Crystal & Space group & Method & Result \\
\hline
C$_2$H$_2$Cu$_3$I$_2$N$_3$ & P2/c & r2SCAN+rVV10 & electron effective mass along the a axis 1.4 m_0; effective electron mass in the b direction 1.8 m_0; electron effective mass perpendicular to the ab plane 27 m_0 \\
rhombohedral rubidium scandium uranium telluride (Rb4Sc3UTe8) & #166 & r2SCAN+rVV10 & ab-plane effective electron mass 0.55 m_0; effective mass of electrons along the crystallographic c axis 1.1 m_0 \\